Simulation summary

Compound	Space group	System	Method	Remark	Result
In5S8	I-4m2	Al_{In} defect (4-fold site), 1 in 10	DFT-PBEsol	-	cell length a 7.462 Å; length of lattice vector c 10.58 Å; average distance from the dopant site to its 4 nearest neighbors 2.309 Å; volume change per atom -2.851 %
layered LiMoO2	R-3m	neutral Li-on-Mo antisite, 28-atom cell	TM	-	average DOS within approximately ±0.4 eV of the Fermi level 0.210 states/eV per atom
In3Te2S2	P-1	-	DFT-r2SCAN	-	cell length a 4.024 Å; b-axis lattice constant 6.916 Å; length of lattice vector c 7.102 Å; volumetric mass density 5.876 g/cm^3; avg. NN distance rNN 2.745 Å; average distance d_avg from Te to the 4 nearest atoms 2.957 Å
TiMoSe4	-	As_{Se} defect (next to 1 Mo and 2 Ti) in a sheet, 6.25% As	DFT-PBEsol	-	vacuum work function 5.39 eV
AlIn5P2As3Sb	Pm	-	CAM-B3LYP	doubtful: it includes the strain energy of another functional's geometry	formation energy referenced to the Pmm2 phases of In6P2As3Sb and Al6P2As3Sb 8.539 meV/atom
InGa3Al2P6	C2	(100) surface, 11.7 Å film	PBEsol+D3(BJ)	doubtful: it includes the strain energy of another functional's geometry	γ_surf 1.24 J m-2
CuNi2Ag3Al2	Pmm2	-	MACE-MPA-0 (machine-learned potential)	-	formation energy referenced to the Pmm2 phases of Cu3Ag3Al2 and Ni3Ag3Al2 -3.12 meV/atom
MnCoO4	Imma	(110) slab, 8.0 Å film	DFT-PBEsol	-	maximum site-projected spin moment 2.441 μ_B